First-principles data

O in place of N at the 180° domain wall on (10-10) in wurtzite AlN, the zigzag inversion boundary IDB*, charge +1, one defect per 93 Å² of wall, wall moving held flat | PBEsol on r²SCAN+rVV10 geometries (remark: not checked against measurements; uncorrected for its images' field, which can attract the wall) | domain-wall step barrier through the defect, easier direction 2.676 eV | ΔE‡ of the domain-wall step through the defect, harder direction 2.877 eV | overall activation energy for the domain wall to cross the defect, easier direction 3.002 eV | highest overall energy barrier for domain-wall motion past the defect in the harder direction 3.027 eV